(010) Zn3Te2Se surface (Cc) by r²SCAN → surface energy per unit area 0.34 J/m²
thorium nickel silicide (ThNi2Si2) (P4/nmm), (103) slab, treated as non-magnetic by r²SCAN → surface energy per unit area 1.79 J/m²
N2S3O5 (P21/c), (11-1) surface by r²SCAN+rVV10 → surface energy per unit area 0.13 J/m²
(203) Cu2HgSnTe2S2 surface (P1) by r²SCAN+rVV10 (remark: may be polar) → surface energy per unit area 0.50 J/m²
(011) MgSbF5 surface (P21/c) by r²SCAN → surface energy per unit area 0.42 J/m²
(11-20) cesium hexafluoroantimonate surface (R-3) by r²SCAN → surface energy per unit area 0.11 J/m²
neodymium scandium silicide (Nd2ScSi2) (P4/mbm), (310) slab by r²SCAN → surface energy per unit area 1.28 J/m²
(111) BaTeS3 surface (Pnma) by r²SCAN+rVV10 → surface energy per unit area 0.41 J/m²
lithium barium molybdenum nitride (LiBa4Mo2N7) (P2/c), (110) slab by r²SCAN → surface energy per unit area 0.78 J/m²
(100) RhSbTe surface (P213) by r²SCAN+rVV10 → surface energy per unit area 1.09 J/m²
(001) delta′-dititanium nitride surface by r²SCAN → surface energy per unit area 2.06 J/m²
(331) cesium aluminate surface (Fd-3m) by r²SCAN → surface energy per unit area 1.13 J/m²